A neutral titanium-site vacancy (site 3 of 5) in C2 N4 Nb1 Ti5 [P3m1, #156] (simulation box of 48 atoms) was studied in HSE12s, where its density of states within about 0.4 eV of the Fermi level equals 0.258 states/eV per atom. A neutral Nb vacancy in Nb3Mo5 [Im-3m] (32-atom cell) was studied in HISS, where its density of states within about 0.4 eV of the Fermi level equals 0.562 states/eV per atom. Within LDA, Cu2 La1 Sb1 Sn1 [Cmme, #67] is found to have a density of states within about 0.4 eV of the Fermi level of 0.231 states/eV per atom. TiPd14Sn [P4/mmm] was studied in optPBE-vdW, where its density of states within about 0.4 eV of the Fermi level equals 1.014 states/eV per atom. Within r²SCAN+SOC, As1 Ba2 [Fm-3m, #225] is found to have a density of states within about 0.4 eV of the Fermi level of 0.654 states/eV per atom. A tungsten atom occupying a tantalum lattice site (next to 6 Mo and 2 Ta) in Mo1 Ta2 [P-3m1, #164] (site fraction 1/24) was studied in r²SCAN, where its density of states within about 0.4 eV of the Fermi level equals 0.907 states/eV per atom. Au4 Cu1 Ga3 La2 [P-4m2, #115] was studied in PBEsol, where its density of states within about 0.4 eV of the Fermi level equals 0.575 states/eV per atom. A titanium atom occupying a hafnium lattice site in Hf1 In1 Mn4 [F-43m, #216] (site fraction 1/4) was studied in r²SCAN+rVV10 (remark: doubtful), where its density of states within about 0.4 eV of the Fermi level equals 0.610 states/eV per atom, its spin polarisation near the Fermi level equals -7.28 %, its net spin moment of the cell equals 51.66 μB and its largest spin moment on one atom equals 3.641 μB. Cu8 Rh1 [I4/mmm, #139] was studied in v2-sregTM, where its density of states within about 0.4 eV of the Fermi level equals 0.461 states/eV per atom. Within SOGGA, YRh2NiSi2 [Imma] is found to have a density of states within about 0.4 eV of the Fermi level of 0.409 states/eV per atom. Within r²SCAN, neutral vanadium on the nickel site in Ga1 Ni1 V1 [I4mm, #107] (simulation box of 27 atoms) (remark: doubtful) is found to have a density of states within about 0.4 eV of the Fermi level of 0.662 states/eV per atom, a spin polarisation near the Fermi level of -4.64 %, a net spin moment of the cell of 3.843 μB and a largest spin moment on one atom of 1.655 μB. An indium atom occupying a germanium lattice site (next to 1 C) in C5 Ge2 Si3 [P1, #1] (site fraction 1/8) was studied in r²SCAN+SOC, where its density of states within about 0.4 eV of the Fermi level equals 0.090 states/eV per atom.